r²SCAN+rVV10 predicts that C20H11Br2NO2 [P-1] has a distance to the next valence band of 0.10 eV.

r²SCAN+rVV10 gives C16H16FNO3 [P2_1] a distance to the next valence band of 0.00 eV.

r²SCAN+rVV10 predicts that Sr(NH3)2Cl2 [C2/m] has a distance to the next valence band of 0.25 eV.

DFT-r2SCAN predicts that Cu6TaVSe8 [P-4m2] has a distance to the next valence band of 0.00 eV.

r²SCAN+rVV10 predicts that LiSn2BrCl4 [C2/m] has a distance to the next valence band of 0.66 eV.

r²SCAN+rVV10 gives Ba2CaAl2As4 [C2/m] a distance to the next valence band of 0.19 eV.

DFT-r2SCAN predicts that LiAlS2 (lithium aluminum disulfide) [Pna2_1] has a distance to the next valence band of 0.00 eV.

DFT-r2SCAN gives Al2CTe [I-42d] a distance to the next valence band of 0.00 eV.

r²SCAN+rVV10 gives CsInSnBr6 [P312] a distance to the next valence band of 1.13 eV.

DFT-r2SCAN predicts that KCuO2 (potassium cuprate(III)) [Cmcm] has a distance to the next valence band of 0.03 eV.

DFT-r2SCAN predicts that PrScS3 [Pnma] has a distance to the next valence band of 0.04 eV.

DFT-r2SCAN predicts that DyWO4Cl [C2/m] has a distance to the next valence band of 0.24 eV.

r²SCAN+rVV10 predicts that Cs2KAs [P6_3/mmc] has a distance to the next valence band of 0.06 eV.

r²SCAN+rVV10 predicts that C14H15N5O4 [P-1] has a distance to the next valence band of 0.02 eV.

DFT-r2SCAN predicts that Li2PbTa2O7 [I4/mmm] has a distance to the next valence band of 0.36 eV.

DFT-r2SCAN predicts that CsPb(BF4)Cl2 [P-4m2] has a distance to the next valence band of 1.16 eV.